hexagonal Nb5Si3 (P63/mcm), substitutional manganese on the silicon site (Mn_Si), substitution level 1/12 | r2SCAN+rVV10 | ΔE_sub 2.40 eV
Nb2CuC MAX phase, neutral vacant niobium site (Va_Nb), 32 atoms per supercell | PBEsol | density of states within about 0.4 eV of the Fermi energy 0.661 states/eV per atom